Computed values

[DFT-r2SCAN] Ga3P2As (I-4m2), -1% biaxial strain in the (001) plane: V/N = 20.8 Å^3/atom